Within PET-MAD-S 1.6 (machine-learned potential), CsRbRe2N4F4 (C2) (remark: doubtful: the cell and its end members may not have kept one structure) is found to have a formation energy referenced to the C2/c phases of CsReN2F2 and RbReN2F2 of 3.074 meV per atom.